Calculated properties

Calculations on a neutral copper-on-lanthanum antisite (CuLa) in Cu2 Ga1 La1 Sn1 (space group P4/nmm, tetragonal) (30-atom supercell) with PBEsol yield a density of states within about 0.4 eV of the Fermi energy of 0.451 states/eV per atom. Calculations on substitutional niobium on the zirconium site (NbZr) in As1 Pd1 Zr1 (space group P31m, trigonal) (sublattice concentration 1/9) with PET-OMat-S (machine-learned potential) yield a substitution energy E_sub of 1.56 eV.